DFT results

a 4-atom Pd cluster on bare TiN(100) (lowest form found, unreacted with the surface) was studied in r²SCAN+rVV10 (remark: this method missed its lab check), where its per-atom atomization energy of the supported cluster, to free atoms and the bare surface equals 3.48 eV and its fragmentation energy into adsorbed clusters of 2 and 2 atoms equals 1.30 eV.

a supported W4 cluster on CH3-modified SiO2(101) (α-cristobalite phase, Si-CH3 density 4.9 nm⁻²) (lowest-energy structure found, unreacted with the surface) was studied in HSE06+D3(BJ)//r²SCAN+rVV10 (remark: the same calculation in r2SCAN+rVV10 missed its lab check), where its per-atom atomization energy of the supported cluster, to free atoms and the bare surface equals 3.46 eV and its fragmentation energy into adsorbed clusters of 2 and 2 atoms equals 5.21 eV.

Cu_6 cluster adsorbed on a freestanding MoS2 monolayer with a top-side S vacancy concentration of 1/16 (lowest-energy structure found, unreacted with the surface) was studied in HSE06+D3(BJ)//r²SCAN+rVV10 (remark: the same calculation in r2SCAN+rVV10 missed its lab check), where its per-atom atomization energy of the supported cluster, to free atoms and the bare surface equals 2.72 eV.

3-atom cobalt cluster on the (111) surface of silicon, each top Si atom capped by one H (putative ground state, reactive adsorption included) was studied in r²SCAN+rVV10 (remark: this method missed its lab check; it reacts with the surface, and a lower structure may well be missing), where its per-atom atomization energy of the supported cluster, to free atoms and the bare surface equals 3.54 eV.

Within rev-vdW-DF2, Mn_5 cluster on the clean m-HfO2(-111) surface (lowest-energy structure found, unreacted with the surface) (remark: the same calculation in r2SCAN+rVV10 missed its lab check; a cluster changed between flat and heaped in this method; its magnetic state differs between methods) is found to have a per-atom atomization energy of the supported cluster, to free atoms and the bare surface of 2.23 eV and a fragmentation energy into adsorbed clusters of 3 and 2 atoms of 2.53 eV.

Sn_3/(2×2)-O/Ru(0001) (θ_O = 0.25 ML, O at hcp sites) (lowest-energy structure found, unreacted with the surface) was studied in PBEsol (remark: the same calculation in r2SCAN+rVV10 missed its lab check; the program warned about an electronic state), where its per-atom atomization energy of the supported cluster, to free atoms and the bare surface equals 4.51 eV.

Within rev-vdW-DF2, Pt_2 on clean β-Si3N4(0001) (lowest-energy structure found, unreacted with the surface) (remark: the same calculation in r2SCAN+rVV10 missed its lab check; the program warned about an electronic state; a cluster changed between flat and heaped in this method; the surface is metastable, as it has a lower form) is found to have a per-atom atomization energy of the supported cluster, to free atoms and the bare surface of 5.72 eV.

a 3-atom Pt cluster on monolayer WSe2 (lowest form found, unreacted with the surface) was studied in PBEsol (remark: the same calculation in r2SCAN+rVV10 missed its lab check; the program warned about an electronic state), where its per-atom atomization energy of the supported cluster, to free atoms and the bare surface equals 3.77 eV.

Within HSE06+D3(BJ)//r²SCAN+rVV10, a supported Ru_2 cluster on hydroxylated α-Al2O3(0001) at a bridging-OH density of 15.3 nm⁻² (lowest-energy structure found, unreacted with the surface) (remark: the same calculation in r2SCAN+rVV10 missed its lab check) is found to have a per-atom atomization energy of the supported cluster, to free atoms and the bare surface of 1.92 eV.

tin cluster (n = 2) on a bare MgO(100) substrate (lowest-energy structure found, unreacted with the surface) was studied in HSE06+D3(BJ)//r²SCAN+rVV10 (remark: the same calculation in r2SCAN+rVV10 missed its lab check), where its per-atom atomization energy of the supported cluster, to free atoms and the bare surface equals 2.44 eV.

Sn2/Mo(110) (lowest-energy structure found, unreacted with the surface) was studied in PBEsol (remark: the same calculation in r2SCAN+rVV10 missed its lab check; the program warned about an electronic state), where its per-atom atomization energy of the supported cluster, to free atoms and the bare surface equals 4.83 eV.

Pt_2 on bare wz-ZnO(10-10) (lowest-energy structure found, unreacted with the surface) was studied in PBEsol (remark: the same calculation in r2SCAN+rVV10 missed its lab check; the program warned about an electronic state), where its per-atom atomization energy of the supported cluster, to free atoms and the bare surface equals 3.77 eV.

Sn_3 cluster adsorbed on bare tetragonal W2N(001) adopting the β-Mo2N structure (lowest-energy structure found, unreacted with the surface) was studied in PBEsol (remark: the same calculation in r2SCAN+rVV10 missed its lab check; the program warned about an electronic state; the surface is metastable, as it has a lower form), where its per-atom atomization energy of the supported cluster, to free atoms and the bare surface equals 4.65 eV.

Within PBEsol, Pt_5 on clean β-Mo2N(001) (lowest-energy structure found, unreacted with the surface) (remark: the same calculation in r2SCAN+rVV10 missed its lab check; the program warned about an electronic state) is found to have a per-atom atomization energy of the supported cluster, to free atoms and the bare surface of 6.42 eV.

Al_6 on single-layer WS2 (lowest-energy structure found, unreacted with the surface) was studied in HSE06+D3(BJ)//r²SCAN+rVV10 (remark: the same calculation in r2SCAN+rVV10 missed its lab check; a larger cell may hold a lower, longer shape), where its per-atom atomization energy of the supported cluster, to free atoms and the bare surface equals 2.34 eV and its fragmentation energy into adsorbed clusters of 4 and 2 atoms equals 2.42 eV.

Within HSE06+D3(BJ)//r²SCAN+rVV10, a 2-atom Ir cluster on bare Si0.5Ge0.5(100), with buckled dimers (p(2×2)) (putative ground state, reactive adsorption included) (remark: the same calculation in r2SCAN+rVV10 missed its lab check; may include a change of the surface itself; an atom lies within the surface; it reacts with the surface, and a lower structure may well be missing; the program warned about an electronic state) is found to have a per-atom atomization energy of the supported cluster, to free atoms and the bare surface of 6.44 eV.

a 2-atom Rh cluster on bare Ge(100), with buckled dimers (p(2×2)) (lowest form found, including any reaction with the surface) was studied in HSE06+D3(BJ)//r²SCAN+rVV10 (remark: the same calculation in r2SCAN+rVV10 missed its lab check; may include a change of the surface itself; an atom lies within the surface; it reacts with the surface, and a lower structure may well be missing), where its per-atom atomization energy of the supported cluster, to free atoms and the bare surface equals 4.81 eV.

a 4-atom Ni cluster on single-layer hexagonal BN (lowest-energy structure found, unreacted with the surface) was studied in rev-vdW-DF2 (remark: the same calculation in r2SCAN+rVV10 missed its lab check; the program warned about an electronic state), where its per-atom atomization energy of the supported cluster, to free atoms and the bare surface equals 2.64 eV.

Within PBEsol, Pt2/W(110) (lowest-energy structure found, unreacted with the surface) (remark: the same calculation in r2SCAN+rVV10 missed its lab check; the program warned about an electronic state) is found to have a per-atom atomization energy of the supported cluster, to free atoms and the bare surface of 7.14 eV.